DFT results

Compound; Symmetry; Method; Result
intermetallic LaCuZnAl2; #44; r2SCAN; "La 5d PDOS at E_F (states/eV/La atom) 0.93; La 4f PDOS at E_F (states/eV/La atom) 0.074; Cu 3d PDOS at E_F (states/eV/Cu atom) 0.096; Zn 3d PDOS at E_F (states/eV/Zn atom) 0.011; Al 3p PDOS at E_F (states/eV/Al atom) 0.33"
Na3Bi2VSe6; C2/m; r2SCAN+rVV10; "V_zz at the Bi nucleus 2.90 ×10²¹ V/m²; η_Q(Bi) 0.69; absolute value of the nuclear quadrupole coupling constant of bismuth 29.6 MHz; position of the highest-frequency peak in the bismuth NQR spectrum 4.74 MHz; V_zz at the V nucleus -7.18 ×10²¹ V/m²; η_Q(V) 0.08"
intermetallic Sr2Ag4Zn5; #69; r2SCAN; "Ag–Zn nearest-neighbor distance 2.65 Å; Sr–Ag nearest-neighbor distance 3.20 Å"
Sr4EuCl10 (strontium europium chloride); #139; r2SCAN+rVV10; "Eu–Cl nearest-neighbor distance 3.00 Å; Sr–Cl nearest-neighbor distance 3.01 Å"
intermetallic YMnIr; #74; r2SCAN; magnetic moment 0.00 Bohr magnetons per atom
EuZn2Ge2 (europium zinc germanide); #129; r2SCAN; K_0 70 GPa
BaLa2MnSe5 (barium lanthanum manganese selenide); #140; r2SCAN+rVV10; "shear modulus 26.8 GPa; Young's modulus of elasticity 68.8 GPa; negative ratio of transverse to axial strain 0.28; density 5.83 g cm⁻³; incompressibility K 52.9 GPa; A_U 0.06"
intermetallic Mg8RhBi2; #12; r2SCAN; "ratio of absorption cross-section to particle volume for a small sphere suspended in water at wavelengths of 400 to 700 nm 13 μm²/μm³; ratio of absorption cross-section to particle volume for a small sphere suspended in water at wavelengths of 700 to 1350 nm 4.5 μm²/μm³"
C2H14B2N2; #14; r2SCAN+rVV10 shifted to the HSE06 gap; "energy at which direct absorption first reaches 1 per micrometre 7.41 eV; theoretical optical absorption onset relative to E_g 0.03 eV; energy at which direct absorption first reaches 10 per micrometre 8.09 eV; α_direct at λ = 589 nm 0.00 per μm; limiting efficiency of a 0.5-micrometre-thick solar cell based on the direct absorption spectrum 0.0 %"
intermetallic Y2Pd2In; #71; r2SCAN; "plasma frequency ω_p 4.09 eV; rms Fermi velocity ⟨v_F²⟩^(1/2) 5.00 ×10⁵ m/s; ρ·λ 15.7 ×10⁻¹⁶ Ω m²; ω_p,min 2.70 eV; ω_p,max 4.98 eV; ρ × λ (best axis) 11.8 ×10⁻¹⁶ Ω m²"
intermetallic Sr2Pt7; #166; r2SCAN; mean atomic volume 19.1 Å^3/atom
Ca2ScHfP4 (calcium scandium hafnium phosphide); #10; r2SCAN; "plasma frequency ω_p 3.08 eV; rms Fermi velocity ⟨v_F²⟩^(1/2) 5.18 ×10⁵ m/s; ρ·λ 28.5 ×10⁻¹⁶ Ω m²; ω_p,min 2.34 eV; ω_p,max 3.43 eV; ρ × λ (best axis) 23.5 ×10⁻¹⁶ Ω m²"
intermetallic Zr5CuIn4; #123; r2SCAN; "imaginary part of the interband dielectric function at 3 eV 15; imaginary part of the interband dielectric function at 5 eV 12"
Pr3WO6(BO3); P63; r2SCAN; "V_zz at the W nucleus -26.8 ×10²¹ V/m²; η_Q(W) 0.00; V_zz at the B nucleus 2.71 ×10²¹ V/m²; η_Q(B) 0.00; absolute value of the nuclear quadrupole coupling constant of boron 2.66 MHz; position of the highest-frequency peak in the boron NQR spectrum 1.33 MHz"
CaRh2SiP; #107; r2SCAN; "mean net atomic charge of Ca from Bader analysis 1.40 e; mean net atomic charge of Rh from Bader analysis -0.65 e; mean net atomic charge of Si from Bader analysis 0.63 e; mean net atomic charge of P from Bader analysis -0.73 e"
C12H16N4NiO4S; #15; r2SCAN+rVV10; saturation magnetization 0.066 T
CsHBrF; #6; r2SCAN+rVV10; "avg. Bader vol. (Cs) 37.1 Å³; avg. Bader vol. (H) 1.6 Å³; avg. Bader vol. (Br) 41.9 Å³; avg. Bader vol. (F) 17.3 Å³"
intermetallic Sr3Mg3Ga8; #71; r2SCAN; "avg. Bader vol. (Sr) 19.3 Å³; avg. Bader vol. (Mg) 12.3 Å³; avg. Bader vol. (Ga) 26.8 Å³"
Fr2Li2HfPo4; C222; r2SCAN+rVV10; "avg. Bader vol. (Fr) 45.9 Å³; avg. Bader vol. (Li) 4.2 Å³; avg. Bader vol. (Hf) 18.9 Å³; avg. Bader vol. (Po) 60.5 Å³"
intermetallic Sc4Rh3Au; #123; r2SCAN; "elastic modulus c11 222 GPa; elastic modulus c12 92.9 GPa; elastic modulus c13 105 GPa; elastic modulus c33 204 GPa; elastic modulus c44 52.9 GPa; elastic modulus c66 47.7 GPa"
Ba4Ga6O12S; #217; r2SCAN; theoretical band-gap energy 2.76 eV
intermetallic Hf6IrIn2; #189; r2SCAN; "spectral reflectance R(λ) at 450 nm 46 %; spectral reflectance R(λ) at 550 nm 48 %; spectral reflectance R(λ) at 633 nm 49 %; spectral reflectance R(λ) at 650 nm 50 %"
KLiSbBr6; #149; r2SCAN+rVV10; mean atomic volume 32.6 Å^3/atom
intermetallic Y3Ru2Rh; #65; r2SCAN; "imaginary part of the interband dielectric function at 0.5 eV 47; imaginary part of the interband dielectric function at 0.75 eV 24; imaginary part of the interband dielectric function at 1 eV 14; imaginary part of the interband dielectric function at 1.25 eV 12; imaginary part of the interband dielectric function at 1.5 eV 11; imaginary part of the interband dielectric function at 2 eV 11"
intermetallic La4Rh2Pd5; #10; r2SCAN; "imaginary part of the interband dielectric function at 3 eV 16; imaginary part of the interband dielectric function at 5 eV 8.7"
half-Heusler ScPdSb; -; r2SCAN; "Sc 3d orbital occupancy per atom 1.8; centroid of the occupied Sc 3d PDOS (E_VBM = 0) -2.58 eV; Pd 4d orbital occupancy per atom 9.3; centroid of the occupied Pd 4d PDOS (E_VBM = 0) -4.16 eV; Sb 5s orbital occupancy per atom 1.6; centroid of the occupied Sb 5s PDOS (E_VBM = 0) -10.24 eV"
Ba2Sb3; Immm; r2SCAN+rVV10; "spectral reflectance R(λ) at 450 nm 48 %; spectral reflectance R(λ) at 550 nm 47 %; spectral reflectance R(λ) at 633 nm 49 %; spectral reflectance R(λ) at 650 nm 49 %"
Cs2AgI5 (cesium silver iodide); #69; r2SCAN+rVV10; E(VB) − E(VB−1) 0.45 eV
C19H18N2O; #9; r2SCAN+rVV10 shifted to the HSE06 gap; "energy at which direct absorption first reaches 1 per micrometre 2.89 eV; theoretical optical absorption onset relative to E_g 0.14 eV; energy at which direct absorption first reaches 10 per micrometre 3.17 eV; α_direct at λ = 589 nm 0.00 per μm; limiting efficiency of a 0.5-micrometre-thick solar cell based on the direct absorption spectrum 4.5 %"
CsHfPS5; #2; r2SCAN+rVV10; E(VB) − E(VB−1) 0.05 eV
K3Au3Sb2 (potassium gold antimonide); #166; HSE06; theoretical band-gap energy 1.39 eV
hexagonal Pd2Si; -; r2SCAN; "avg. Bader vol. (Pd) 15.8 Å³; avg. Bader vol. (Si) 10.8 Å³"